Calculated properties

PBEsol ΔSCF on r2SCAN+rVV10 geometries run on clean Ir(111), surface Ir atom (bonded to 9 Ir, and to C of the adsorbate; 0.2 Å above the adsorbate-free surface's top heavy atom) beside intact adsorbed COS, 0.98 nm⁻² coverage (remark: its lab check passed, but had no case like this; at best metastable, as a reacted form is lower) finished: core-level Ir 4f7/2 binding energy (from the Fermi level, calibrated to one measured line) = 60.87 eV, core-level Ir 4f7/2 binding-energy shift (relative to the substrate's own line) = 0.06 eV